compound	method	result
monoclinic hafnium trisulfide (001)/tetragonal zirconia(100) stack	r2SCAN+rVV10 with HSE06 band edges	VBO (HfS3 − ZrO2) -0.150 eV; CBO (HfS3 − ZrO2) -3.90 eV
F-43m BeS(111)B on P63/mmc WSe2(0001)	r2SCAN+rVV10 with HSE06 band edges	VBO (BeS − WSe2) -0.251 eV; CBO (BeS − WSe2) 2.41 eV